Simulation summary

We ran r2SCAN on tetragonal Hf₂Co [I4/mcm, tetragonal] and found that its bulk modulus is 131 GPa.
When monoclinic K₂Mo₃O₁₀ [C2/c, monoclinic] is calculated with r²SCAN+U, the bulk modulus is 25 GPa.